Formula	Space group	System	Functional	Remark	Result	expt.
TaGe2 (tantalum digermanide)	-	(0001) film, film thickness ~9 Å	PBEsol	-	workfunction 4.40 eV	-
2H-molybdenum ditelluride	-	-2% biaxial strain in the (0001) plane	PBE	-	calculated largest Eg near the Fermi energy 0.788 eV; calculated HOMO-LUMO gap 0.788 eV	unstrained MoTe2 (2H, P63/mmc): band gap = 1.0 eV (indirect, bulk)
Zr2Ti3N5	C2/m	neutral N vacancy (next to 2 Ti and 4 Zr), 30-atom cell	r²SCAN	-	electronic DOS in a window of about ±0.4 eV centered on the Fermi energy 0.418 states/eV per atom	-
LuReNiAl	F-43m	-	PBEsol	-	formation energy -0.03 eV atom⁻¹	-
KMgAs (11-20)	P63mc	6.7 Å thick film	HSE06@PBE	-	calculated E_gap 1.35 eV	-
Hg4ZnS5	R3m	-	Stillinger-Weber (force field)	-	incompressibility 77 GPa	-
Y2Sc4AlGaN8	Cmmm	-	PBEsol	-	volume per atom 11.5 Å³/atom	-
InAlS3	R3c	cadmium-for-indium substitution, 1/6 substitution	PBE	doubtful: the moment doesn't fit the electron count, so bands are partly filled on this k-mesh	total spin moment per cell 0.742 Bohr magnetons; maximum atom-resolved spin moment 0.063 Bohr magnetons	-
Hg2SSe (11-20)	P3m1	8.7 Å thick film	PET-OMat-S (machine-learned potential)	-	E_surf 0.09 J/m2	-
Mg2Zn2SiGeO8	Cm	-	r²SCAN	-	mixing energy relative to MgZnGeO4 and MgZnSiO4 in the C2/m structure 0.729 meV/atom	-
HfWC	P3m1	(11-20) surface, 7.8 Å film	LDA	doubtful: it includes the strain energy of another functional's geometry	E_surf 3.33 J/m2	-
Ba2SrHf2TiO9	Cmmm	-	PBE	doubtful: the cell and its end members may not have kept one structure	mixing energy relative to Ba2SrTi3O9 and Ba2SrHf3O9 in the Cmmm structure 5.453 meV/atom	-